Simulation summary

The (11-20) face of Al4NiPtRu2 [R-3m] (t_film = 8.4 Å) was studied in r2SCAN+rVV10, where its work function Φ equals 5.00 eV.
Within LDA, the (110) face of Ag2Pd5 [C2/c] (t_film = 9.0 Å) is found to have a work function Φ of 4.96 eV.
The (001) face of Ni4YP2 [P42/mnm] (t_film = 5.3 Å) was studied in r²SCAN, where its work function Φ equals 4.02 eV.
The (10-10) face of Rh3IrMg4 [R-3m] (t_film = 3.8 Å) was studied in optB88-vdW, where its work function Φ equals 3.27 eV.
Within r2SCAN+D3(BJ)-ATM, the (11-20) face of Ru2Mo4NbTi [R-3m] (t_film = 6.6 Å) is found to have a work function Φ of 4.59 eV.
A (110) film of Al2NiRh (thickness ≈ 12 Å, Co substituted for the outermost Al) was studied in GGA-PBEsol, where its work function Φ equals 5.02 eV.
Substitutional chlorine on the tellurium site (Cl_Te) (next to 2 V and 1 Zr) in a sheet of VZr2S4Te2 (substitution level 1/6) was studied in GGA-PBEsol (remark: doubtful), where its work function Φ equals 5.32 eV.
Within GGA-PBEsol, the (110) surface of Zr2NbRh [P4/mmm] (11.6 Å film) is found to have a work function Φ of 4.02 eV.
The (110) face of Co2MnTa [Fm-3m] (t_film = 8.3 Å) was studied in r2SCAN+rVV10, where its work function Φ equals 4.83 eV.
The (100) face of Ti2HfSi2 [P4/mbm] (t_film = 3.4 Å) was studied in MGGAC, where its work function Φ equals 4.15 eV.
The (111) face of Al2Y6C [Fm-3m] (t_film = 22.1 Å) was studied in r²SCAN, where its work function Φ equals 3.62 eV.
Within vdW-DF-C09, a (100) film of ordered Ba0.5Sr0.5Au2 (t_film ≈ 7 Å, surface ∥ parent {11-20}_hex, Ag replacing the outermost Au) is found to have a work function Φ of 2.95 eV.
Within GGA-PBEsol, the (010) face of Ga3In2AsSb4 [Imm2] (t_film = 6.6 Å) (remark: doubtful) is found to have a work function Φ of 4.57 eV.
The (001) face of Pt2Co5 [C2/m] (t_film = 11.4 Å) was studied in GGA-PBEsol, where its work function Φ equals 4.70 eV.
The (100) surface of Ca2Pt2Pd2P3 [I-4m2] (6.1 Å film) was studied in r²SCAN, where its work function Φ equals 4.17 eV.
The (001) face of W8Nb2Ta [C2/m] (t_film = 6.9 Å) was studied in r²SCAN, where its work function Φ equals 3.79 eV.